Calculated properties

crystal; space group; system; theory; remark; result
CHCHCCHO adsorbate on Ir(100); -; -; rev-vdW-DF2; -; "net Bader charge on the adsorbate -0.79 e; work function change on adsorption (one adsorbate per 1.19 nm²) -0.67 eV; highest harmonic wavenumber of the adsorbate 3020 cm-1"
MgZnO2 (magnesium zinc oxide); Pmc21; C_Zn, ordered phase of the alloy; r2SCAN; -; "Bader charge of the C atom (defect charge +2) 1.91 e; Bader charge of the C atom (defect charge 0) 1.20 e"
ML GeTe (structure type: SnS); -; homogeneous switching at fixed cell; LDA; not checked against measurements; switching barrier 5.90 meV per 4-atom cell
sapphire (Al2O3); -; C_Al-Zn_Al complex, charge -1, spin 1/2, about C1 symmetry, nucleus: O with 1 C at 1.36 Å, 1 Zn at 2.02 Å and 2 Al at 2.06 to 2.15 Å, 1.36 Å from the atom with the most spin; PBEsol on HSE06 geometries; -; "isotropic ¹⁷O hyperfine coupling a -11.9 MHz; axial ¹⁷O hyperfine coupling b (A∥ = a + 2b) -14.2 MHz; quadrupole coupling eQVzz/h of ¹⁷O -8.51 MHz; net spin on the atom (in its Voronoi cell) 0.079 electrons"
the gas-phase protolysis WO2(OH)Cl + H2O → WO2(OH)2 + HCl; -; -; transition-state theory with Eckart tunneling on ωB97M-V//ωB97X-D3(BJ); this method missed its lab check on rates; "log10 of the rate constant in cm³ molecule⁻¹ s⁻¹ (100 °C, high-pressure limit) -19.4; log10 of the rate constant in cm³ molecule⁻¹ s⁻¹ (200 °C, high-pressure limit) -18.2; log10 of the rate constant in cm³ molecule⁻¹ s⁻¹ (300 °C, high-pressure limit) -17.4; log10 of the rate constant in cm³ molecule⁻¹ s⁻¹ (400 °C, high-pressure limit) -16.8"
conversion of aqueous [Cu(H2O)6]²⁺ to [Cu(C6H8N3O2)(H2O)4]⁺ with uptake of one C6H8N3O2⁻ and loss of 2 H2O; -; ligand, in any protonation state: L-histidinate; r²SCAN-D4/SMD//B3LYP-D4 with 12 explicit outer waters; "the same calculation in ωB97M-V/SMD missed its lab check; the method's mean absolute error on like measurements is 2.9 log units"; log10 of the binding constant at 25 °C 16.3
amorphous multicomponent oxide with In, Ga and Zn cations in a mole ratio of 2:1:1; -; "O atom (neighbours Ga at 1.82 Å (which has 4 O), Zn at 1.99 Å (4 O), In at 2.09 Å (5 O); 2.85 Å from the defect) at an O vacancy (charge +2; the missing O was bonded to 2 In and 1 Ga; nearest metals In at 2.2 Å, Ga at 2.9 Å, Zn at 3.2 Å, In at 3.4 Å and Ga at 3.8 Å)"; r²SCAN with half a core hole; "such values missed their lab check; a learned potential made the glass"; "shift of the onset of the O K-edge absorption (relative to the same atom without the defect) -0.66 eV; shift of the centroid of the O K-edge absorption (relative to the same atom without the defect) -0.05 eV"
non-crystalline InGaZnO4 formed by cooling at 3 kelvin per picosecond; -; "O atom (bonded to 1 In and 2 Ga; 3.63 Å from the defect) at an O vacancy holding one H (charge -1; as H on metal; the missing O was bonded to 1 In, 1 Ga and 1 Zn; nearest metals Ga at 1.6 Å, In at 1.9 Å, Zn at 1.9 Å, Ga at 3.2 Å and In at 3.5 Å)"; r2SCAN; "such values missed their lab check; a learned potential made the glass; metals trap two of the electrons, and in HSE06 such forms are almost never as stable as charge +1; includes a lasting rearrangement of the glass"; "quadrupole coupling C_Q of ¹⁷O 5.76 MHz; field-gradient asymmetry η 0.53"